Computed values

short-circuited TiN(111)/Hf0.5Zr0.5O2(001)/TiN(111) capacitor with a polar Pca2_1 film and Ti-terminated electrodes, film 8 cation planes thick, ordered alloy, rock-salt TiN strained in-plane to the film, abrupt one-domain model, polarization measured against cubic fluorite, W-for-metal substitution in the electrode's first plane at the top interface, polarization away from the top interface / PBEsol on r2SCAN+rVV10 geometries (remark: not checked against measurements; the film became distorted at an interface; the reference film became distorted at an interface) / modification-induced shift of the top electron barrier height relative to the unmodified interface: 0.34 eV